formula & symmetry & case & method & remark & result \\
\hline
periodic (111) heterostructure of alternating SrTiO3 and CaZrO3 perovskite layers & - & 1 and 1 cation planes in turn, stress-free, space group Pc, pseudocubic axes a ≤ b ≤ c, single domain at 0 K and fixed strain & GGA-PBEsol & the same calculation in r2SCAN+rVV10 missed its lab check; the cell is polar, so this may be a frozen ferroelectric's response; omits the quantum motion that keeps real SrTiO3 non-polar & lowest principal static permittivity 59.3; middle principal static permittivity 65.8; highest principal static permittivity 72.4 \\
clean (111) facet of Cu2O & - & ordered monolayer of the thiol C6HF5S (R-SH → RS* + H*, R = pentafluorophenyl, H* on a surface anion), 2.15 molecules/nm², 2 per cell & optB88-vdW on rev-vdW-DF2 geometries & this kind of calculation missed its lab check; such changes were mostly too negative; a non-stoichiometric surface may be more stable; includes a rearrangement of the surface & change in work function on coating (the step in the vacuum level, with no band bending) -0.07 eV \\
monoclinic ZrO2 & - & C_i, charge state +4 & r²SCAN & such values missed their lab check, which had only other elements & initial-state Zr 3d binding-energy shift from the perfect crystal (one atom 2.5 Å from the defect's centre) 0.86 eV; initial-state Zr 3d binding-energy shift from the perfect crystal (one atom 2.8 Å from the defect's centre) 0.97 eV; initial-state Zr 3d binding-energy shift from the perfect crystal (one atom 2.9 Å from the defect's centre) 0.78 eV \\
monoclinic Al7BN8 & Cm, no. 8 & In_Al, ordered alloy, Wyckoff position 4b, coordinated by 4 N at an average distance of 1.90 Å & DD-RSH-CAM & a charge may not be stable; the carriers may be the host's own & transition level above valence band (0/-1) 5.26 eV; transition level below conduction band (0/-1) 0.65 eV; transition level above valence band (-1/-2) 5.36 eV; transition level below conduction band (-1/-2) 0.55 eV \\